{"compound": "BaCrWO₆", "space_group": "C2", "method": "r2SCAN+U", "mass density [g cm⁻³]": 5.95}